lone Cu adatom on an Ga-doped Cu(100) surface (1/4 of top-layer sites substituted) by transition-state theory on RPBE with r2SCAN+rVV10's prefactor (remark: not checked against measurements; the added element's arrangement is assumed; the prefactor is assumed, and may be tenfold off) → rate per path of the adatom exchange mechanism with a surface-layer atom at 25 °C 120000 s⁻¹, rate per path of the adatom exchange mechanism with a surface-layer atom at 100 °C 3.7e+06 s⁻¹, rate per path of the adatom exchange mechanism with a surface-layer atom at 250 °C 1.9e+08 s⁻¹, rate per path of the adatom exchange mechanism with a surface-layer atom at 400 °C 1.7e+09 s⁻¹